Simulation summary

Al<sub>2</sub>Pt (Fm-3m), at the lattice parameters of Al<sub>2</sub>Cu | WC | density of states within about 0.2 eV of the Fermi level: 0.374 states/eV per atom | mean Fermi velocity: 10.16 10⁵ m/s
FeMnSSe (R3m), (10-10) in-plane biaxial strain of +2.4%, no out-of-plane cell relaxation | DFT-PBEsol (remark: doubtful) | density of states within about 0.2 eV of the Fermi level: 0.497 states/eV per atom | spin polarisation near the Fermi level: 53.38 %